First-principles data

formula  space group  case  method  remark  result
Sn₂NbTe₆ (tin niobium telluride)  C2/m  -  rVV10  -  average volume per atom 32.0 Å³ per atom
Ga₃TeSe₂  Cm  -0.5% biaxial strain in the (001) plane  HSE06+D3(BJ)  -  average volume per atom 25.2 Å³ per atom
PtNiSi (platinum nickel silicide)  F4̄3m  -  hybrid DFT (HSE06)  -  average DOS within approximately ±0.2 eV of the Fermi level 0.376 states/eV per atom; ⟨vF⟩ 7.383 10⁵ m/s
InGa₂Al₃As₆ (indium gallium aluminum arsenide)  P3m1  on the lattice of InGa2Al3P6  DFT (r2SCAN)  doubtful  average high-frequency dielectric constant 9.052; direction-averaged n(0) 3.009